DFT (r2SCAN) gives LiCdAs (space group P4/nmm) a crystal density of 5.13 g/cm³, an energy relative to competing phases of 144 meV per atom and an E_coh of 2.29 eV atom⁻¹.